## amorphous InGaZnO4 cooled from the melt at 3 K/ps, Ga atom (bonded to 4 O; 3.41 Å from the defect) at interstitial H (charge -1; as a hydroxyl; nearest metals Ga at 2.4 Å, In at 2.4 Å, Zn at 2.4 Å, In at 2.7 Å and Ga at 3.4 Å)
HSE06 on r2SCAN geometries results
remark: such values missed their lab check; a learned potential made the glass; metals trap two of the electrons, and in HSE06 such forms are almost never as stable as charge +1; includes a lasting rearrangement of the glass
⁷¹Ga quadrupole coupling C_Q (eQV_zz/h): 13.8 MHz